First-principles data

- RhIn2 [Fm-3m]: BEEF-vdW calculated band gap 0.00 eV
- SrIn2O4 [R-3m]: r²SCAN+rVV10 calculated band gap 1.27 eV [observed: SrIn2O4 (tunnel structure, Pnma): band gap 3.6 eV]
- L10 TiRh, -1% biaxial strain in the (001) plane: HSEsol calculated band gap 0.00 eV [observed: unstrained TiRh (phase not stated): band gap 0 eV (a metal, no gap)]
- VSeS [R-3m], on the lattice of TaSeS: rev-vdW-DF2 calculated band gap 0.00 eV
- CrCo4Ga3 [Pmmm]: PBEsol+DMFT calculated band gap 0.00 eV
- MnCo5Ga2 [I4/mmm], +1% biaxial strain in the (110) plane: PBEsol+DMFT calculated band gap 0.00 eV
- Y2CoReCSi2 [Cm]: PBEsol calculated band gap 0.00 eV
- HfTi2SnS8 [P3m1]: SCAN0 calculated band gap 2.11 eV
- Dy3Ag3Si2Ge [P-62m]: PBEsol calculated band gap 0.00 eV
- ZrSn3S7Te [P3m1], +1.6% uniaxial strain along [1-100], other dimensions held: LDA calculated band gap 0.00 eV
- FeAl2 [Fddd]: HSE06 calculated band gap 0.77 eV
- Ca2In3MnS8 [R-3m]: HSE06 calculated band gap 0.00 eV
- Ba2Si3O8 [P21], +1.5% biaxial strain in the (001) plane, other dimensions held: HSE06 calculated band gap 6.17 eV
- In2TiSe3 [P21/m], on the lattice of In2ZrSe3: r²SCAN+rVV10 (remark: doubtful: the gap is so narrow that the bands may be crossed or inverted) calculated band gap 0.02 eV
- Fe9O10 [P-1]: HSE06 (remark: not the ground state; doubtful) calculated band gap 0.76 eV
- Hf2MoCd [P4/mmm], on the lattice of Hf2MoIn: OFR2 calculated band gap 0.00 eV
- TiRuSi [Pnma], -1% uniaxial strain along [010]: HSE06 calculated band gap 0.00 eV
- KZn4As3 [P4/mmm]: LDA calculated band gap 0.00 eV
- Xe [Im-3m]: r²SCAN+rVV10 calculated band gap 6.82 eV [observed: Xe (solid): band gap 9.28 eV (ionization to conduction band bottom)]
- AlBN2 [P3m1]: DD-PBE0 calculated band gap 5.82 eV
- Cd7STe6 [I-4m2], on the lattice of Hg7STe6: PBEsol calculated band gap 0.54 eV
- Cu6Ge [R-3m]: SCAN calculated band gap 0.00 eV
- La4CSeS [Imma]: PBEsol calculated band gap 0.00 eV
- Cd6S2SeTe3 [P3m1], -2.4% biaxial strain in the (10-10) plane: HSEsol calculated band gap 0.69 eV